Ga for Si in plane 3 (site 1, with 4 Si as neighbours) at a contact of amorphous Ti0.33Si0.67 on Si, sample 2 was studied in a tunnelling model on r²SCAN (VASP, relaxed), where its log₁₀[ρ_c/(Ω cm²)] equals -9.33.
S substituting for Si in plane 4 (site 6, 4 Si neighbors) at the a-Ti0.50Si0.50/Si interface, wide sample 8 was studied in a tunnelling model on HSE06 (VASP, unrelaxed), where its log₁₀[ρ_c/(Ω cm²)] equals -9.34.
a Σ3(112) grain boundary in Mo with O in hole 1 and S for its roomy atom, in a 3-fold cell was studied in LDA (CP2K, unrelaxed, basis: double-ζ polarised), where its specific resistance γ_R equals 0.9901 fΩ m².
Within LDA (SIESTA, on a learned potential's structure, single-ζ), a Σ = 9 (221) CSL boundary in copper with the atom at the spacious site replaced by oxygen and the atom at the crowded site removed is found to have a specific resistance γ_R of 1.001 fΩ m².
sample 3 of the contact of amorphous Ni0.50Si0.50 on silicon with Si replaced by Se at plane 1, site 1 (4 Si neighbours) was studied in a tunnelling model on HSE06 (our DFT code, unrelaxed), where its log₁₀[ρ_c/(Ω cm²)] equals -9.36.
the aluminum impurity in a cavity of the amorphous Mo0.33Si0.67 overlayer at its contact with the silicon substrate (site 2, neighbouring 1 Mo and 5 Si, sample 3) was studied in a tunnelling model on r²SCAN (VASP, relaxed), where its log₁₀[ρ_c/(Ω cm²)] equals -9.12.
wide sample 6 of the Si/amorphous Ti0.50Si0.50 interface with P in place of Si at site 5 of layer 1 (surrounded by 1 Ti and 4 Si) was studied in a tunnelling model on r²SCAN (VASP, relaxed), where its log₁₀[ρ_c/(Ω cm²)] equals -9.19.
oxygen on a monolayer of Ag on Au(111) was studied in BEEF-vdW (Quantum ESPRESSO), where its adsorption energy E_ads of O at 1/4 monolayer equals -0.261 eV, its Δφ(θ = 1/4 ML) equals 1.3 eV and its surface-normal vibrational wavenumber of O at 1/4 ML equals 350 1/cm.
O/Ir(1 ML)/Ag/Pd(111) was studied in PET-MAD (a learned potential), where its adsorption energy E_ads of O at 1/4 monolayer equals -3.96 eV, its ΔE_ads(O, 1/4 → 1/2 ML) equals -3.04 eV, its differential O chemisorption energy (1/2 → 1 ML) equals -1.64 eV and its surface-normal vibrational wavenumber of O at 1/4 ML equals 518 1/cm.
Within r²SCAN (our DFT code, on a learned potential's structure), a (21-30) grain-boundary interface in ruthenium is found to have a specific resistance γ_R of 0.5854 fΩ m².
Within PET-MAD (a learned potential, grain ang: 16, relaxed ang: 11), a Σ7 twist (111) grain boundary in Cu with its roomy atom taken out and its tight atom taken out is found to have a segregation energy per defect of -0.357 eV, a specific grain-boundary energy of 1.06 J/m2 and a GB expansion e_GB of 0.461 angstrom.
the Si(III)-O-Si(IV) migration pathway for silicon at the SiO2/Si(111) interface (model A, across 2, Si-O-Si = 122°) was studied in PET-MAD (a learned potential), where its formation energy with the atom's chemical potential taken in crystalline Si equals 1.45 eV and its energy change ΔE of the diffusion jump equals 0.485 eV.